{"formula": "bare (0001) face of ruthenium", "case": "reaction Ru(tmm)(CO)3 → Ru(tmm)(CO)2* + CO* (Ru(tmm)(CO)3 = tricarbonyl(trimethylenemethane)ruthenium) at a full inhibitor layer of butanal (bound by butanal → C4H7O* + ½ H2; 3.8 per nm²), less one molecule per cell,, 1.57 nm² supercell", "xc": "rev-vdW-DF2//r2SCAN+rVV10", "remark": "not checked against measurements; the inhibitors move aside, over an unknown barrier", "final-state energy with products adsorbed, relative to reactants at infinite separation [eV]": -1.32}